Simulation summary

We ran PET-MAD-S 1.6 (machine-learned potential) on Hf4RuRh3 (100) (I4/mmm) (4.5 Å thick film) and found that its E_surf is 1.8 J m-2.
When Ca2Zn3 (100) (Immm) (4.4 Å thick film) is calculated with BEEF-vdW (remark: doubtful: it includes the strain energy of another functional's geometry), the E_surf is 0.7 J m-2.
When the (11-20) surface of RbNbCl6 (R-3m) (4.8 Å film) is calculated with PET-OMAD-S (machine-learned potential), the E_surf is 0.0 J m-2.
We ran GGA-PBEsol on BaZn2AlGe (100) (I4mm) (8.9 Å thick film) and found that its E_surf is 0.9 J m-2.
We ran r²SCAN+D3(BJ) on Bi2Se2Te (100) (Immm) (12.7 Å thick film) and found that its E_surf is 0.4 J m-2.
We ran GGA-PBEsol on Cr5Co (100) (Cmmm) (4.0 Å thick film) (remark: doubtful) and found that its E_surf is 3.2 J m-2.
We ran GGA-PBEsol on LaCoNiP2 (100) (I-4m2) (3.8 Å thick film) and found that its E_surf is 1.3 J m-2.
When the (010) surface of Ag2SnTe3 (Fdd2) (6.8 Å film) is calculated with r²SCAN (remark: doubtful: it includes the strain energy of another functional's geometry), the E_surf is 0.3 J m-2.
We ran MACE-MPA-0 (machine-learned potential) on MnPdS2 (11-20) (R-3m) (6.2 Å thick film) and found that its E_surf is 0.6 J m-2.
When Cs2Tl3Cl5 (010) (C2/m) (9.1 Å thick film) is calculated with HSE, the E_surf is 0.1 J m-2.
When Ca2SnTe3 (10-10) (P-3m1) (11.6 Å thick film) is calculated with HSE, the E_surf is 0.6 J m-2.
We ran LDA on L12 TiIr3 (311) (6.9 Å thick film) (remark: doubtful: it includes the strain energy of another functional's geometry) and found that its E_surf is 3.5 J m-2.
We ran LDA on Mn2Ga5 (100) (P4/mbm) (13.0 Å thick film) (remark: doubtful: it includes the strain energy of another functional's geometry) and found that its E_surf is 1.6 J m-2.
When BaYPt2 (110) (P4/mmm) (10.1 Å thick film) is calculated with PET-OMAD-S (machine-learned potential), the E_surf is 0.7 J m-2.
When Hf4ZrC5 (110) (I4/m) (15.5 Å thick film) is calculated with HSEsol (remark: doubtful: it includes the strain energy of another functional's geometry), the E_surf is 3.0 J m-2.
When Nb4Mo3Ru2 (0001) (P-3m1) (8.2 Å thick film) is calculated with MS-PBEl (remark: doubtful: it includes the strain energy of another functional's geometry), the E_surf is 3.5 J m-2.
We ran r²SCAN on La2OSe2 (100) (Cmc2_1) (6.2 Å thick film) and found that its E_surf is 0.9 J m-2.
We ran GGA-PBEsol on the (110) surface of In2GeSTe2 (I4mm) (8.9 Å film) (remark: doubtful: the cell's symmetry or starting geometry may have kept it from a lower structure) and found that its E_surf is 0.2 J m-2.
We ran r²SCAN+D3(BJ) on PdAg3 (10-11) (P6_3/mmc) (10.1 Å thick film) and found that its E_surf is 1.6 J m-2.
We ran GGA-PBEsol on In2Ga3PAs4 (010) (Imm2) (10.2 Å thick film) and found that its E_surf is 0.7 J m-2.
When Pd2Au6Al (100) (C2/m) (21.1 Å thick film) is calculated with r²SCAN+SOC (remark: doubtful: it includes the strain energy of another functional's geometry), the E_surf is 1.1 J m-2.
We ran r²SCAN+D4 on BaSrTe2 (11-20) (R3m) (4.7 Å thick film) and found that its E_surf is 0.5 J m-2.
When MnHfSb2 (10-10) (P-3m1) (3.4 Å thick film) is calculated with BLYP (remark: doubtful: it includes the strain energy of another functional's geometry), the E_surf is 0.6 J m-2.
When CaAu4Cd2 (100) (I4/mmm) (7.1 Å thick film) is calculated with PET-MAD-S 1.6 (machine-learned potential), the E_surf is 1.0 J m-2.